[TASK on r2SCAN geometries] α-Ga2O3 (R-3c) with Zr on 6.25% of the Ga sites (2.6×10²¹ cm⁻³), periodic array of neutral dopants, at the undoped r2SCAN lattice, no spin-orbit coupling (remark: the same calculation in HSE06 missed its lab check; the band is ill-defined, so it's taken as rigid; the Fermi level is uncertain; dopant states pin the Fermi level, so the carrier count is an estimate): height of the Fermi level above the valence band top = 6.384 eV
[r²SCAN] W_Ti-doped cubic SrTiO3 (Pm-3m) at 12.5% Ti-site occupancy (2.1×10^21 cm^-3), regularly spaced neutral dopants, constrained to the pristine r2SCAN cell, no SO coupling (remark: the same calculation in HSE06 missed its lab check; the Fermi level is uncertain): height of the Fermi level above the valence band top = 2.804 eV
[TASK on r2SCAN geometries] cubic BN (F-43m) with Si on 3.12% of the B sites (2.7×10²¹ cm⁻³), periodic array of neutral dopants, at the undoped r2SCAN lattice, no spin-orbit coupling (remark: the same calculation in HSE06 missed its lab check): height of the Fermi level above the valence band top = 6.001 eV, optical (conductivity) effective mass of electrons = 0.424 m0, bare plasma frequency ωp = 2.94 eV
[r²SCAN] Y_Sr-doped cubic SrTiO3 (Pm-3m) at 3.7% Sr-site occupancy (6.2×10^20 cm^-3), regularly spaced neutral dopants, constrained to the pristine r2SCAN cell, no SO coupling (remark: the same calculation in HSE06 missed its lab check; forms that distort the whole host were lower): height of the Fermi level above the valence band top = 2.453 eV, optical (conductivity) effective mass of electrons = 0.727 m0, bare plasma frequency ωp = 1.09 eV
[r²SCAN] Ta_Ti-doped cubic SrTiO3 (Pm-3m) at 6.25% Ti-site occupancy (1.0×10^21 cm^-3), regularly spaced neutral dopants, constrained to the pristine r2SCAN cell, no SO coupling (remark: the same calculation in HSE06 missed its lab check; forms that distort the whole host were lower): height of the Fermi level above the valence band top = 2.562 eV, optical (conductivity) effective mass of electrons = 0.727 m0, bare plasma frequency ωp = 1.41 eV
[TASK on r2SCAN geometries] Br-doped wurtzite CdS (P6₃mc) with 6.25% of the S sites replaced by Br (1.2×10²¹ cm⁻³), non-SOC calculation, ordered array of charge-neutral dopants, undoped r2SCAN+rVV10 cell parameters (remark: the same calculation in HSE06 missed its lab check): height of the Fermi level above the valence band top = 3.835 eV, increase in the optical absorption threshold energy = 1.159 eV, optical (conductivity) effective mass of electrons = 0.533 m0, bare plasma frequency ωp = 1.80 eV
[r²SCAN] Br-doped wurtzite CdSe (P6₃mc) with 6.25% of the Se sites replaced by Br (1.1×10²¹ cm⁻³), non-SOC calculation, ordered array of charge-neutral dopants, undoped r2SCAN+rVV10 cell parameters (remark: the same calculation in HSE06 missed its lab check): height of the Fermi level above the valence band top = 2.512 eV, increase in the optical absorption threshold energy = 1.450 eV, optical (conductivity) effective mass of electrons = 0.476 m0, bare plasma frequency ωp = 1.78 eV
[r²SCAN] MgZnO2 (Pmc21) with 12.5% of the Mg sites occupied by In (2.6×10²¹ cm⁻³), long-range-ordered alloy, regularly spaced neutral dopants, constrained to the pristine r2SCAN cell, no SO coupling (remark: the same calculation in HSE06 missed its lab check; the Fermi level is uncertain): height of the Fermi level above the valence band top = 3.619 eV, increase in the optical absorption threshold energy = 0.987 eV
[TASK on r2SCAN geometries] InGaZnO4 (R3m) with Nb on 6.25% of the In sites (7.7×10²⁰ cm⁻³), crystal with Ga and Zn in separate layers, periodic array of neutral dopants, at the undoped r2SCAN lattice, site symmetry 3m, no spin-orbit coupling (remark: the same calculation in HSE06 missed its lab check; another form is close in energy, and other methods may prefer it; the band is ill-defined, so it's taken as rigid; dopant states pin the Fermi level, so the carrier count is an estimate): height of the Fermi level above the valence band top = 3.534 eV, increase in the optical absorption threshold energy = 0.867 eV
[LAK on r2SCAN geometries] I-doped ZnSe (F-43m, 6.9×10²⁰ cm⁻³, 3.12% of Se sites substituted), regularly spaced neutral dopants, constrained to the pristine r2SCAN cell, no SO coupling (remark: the same calculation in HSE06 missed its lab check; the sampled k-points may miss some valleys): height of the Fermi level above the valence band top = 3.408 eV, increase in the optical absorption threshold energy = 1.209 eV, optical (conductivity) effective mass of electrons = 0.403 m0, bare plasma frequency ωp = 1.53 eV
[TASK on r2SCAN geometries] La_Sr-doped cubic SrTiO3 (Pm-3m) at 12.5% Sr-site occupancy (2.1×10^21 cm^-3), regularly spaced neutral dopants, constrained to the pristine r2SCAN cell, no SO coupling (remark: the same calculation in HSE06 missed its lab check; forms that distort the whole host were lower): height of the Fermi level above the valence band top = 3.167 eV, optical (conductivity) effective mass of electrons = 0.835 m0, bare plasma frequency ωp = 1.86 eV
[r²SCAN] F-43m phase of BP with Ge-for-B substitution at 6.25% of the B positions (doping level 2.7×10²¹ cm⁻³), regularly spaced neutral dopants, constrained to the pristine r2SCAN cell, no SO coupling (remark: the same calculation in HSE06 missed its lab check; the Fermi level is uncertain): height of the Fermi level above the valence band top = 1.712 eV
[LAK on r2SCAN geometries] F-43m phase of BAs with S-for-As substitution at 6.25% of the As positions (doping level 2.3×10²¹ cm⁻³), regularly spaced neutral dopants, constrained to the pristine r2SCAN cell, no SO coupling (remark: the same calculation in HSE06 missed its lab check; the Fermi level is uncertain): height of the Fermi level above the valence band top = 2.114 eV
[TASK on r2SCAN geometries] MgZnO2 (Pmc21) with 6.25% of the Zn sites occupied by Ce (1.3×10²¹ cm⁻³), long-range-ordered alloy, regularly spaced neutral dopants, constrained to the pristine r2SCAN cell, no SO coupling (remark: the same calculation in HSE06 missed its lab check): height of the Fermi level above the valence band top = 4.721 eV, increase in the optical absorption threshold energy = 0.953 eV
[HSE06 on r2SCAN geometries] Sn-doped AlP (F-43m, 7.6×10²⁰ cm⁻³, 3.12% of Al sites substituted), regularly spaced neutral dopants, constrained to the pristine r2SCAN cell, no SO coupling (remark: this method missed its lab check): height of the Fermi level above the valence band top = 2.601 eV, optical (conductivity) effective mass of electrons = 0.415 m0, bare plasma frequency ωp = 1.59 eV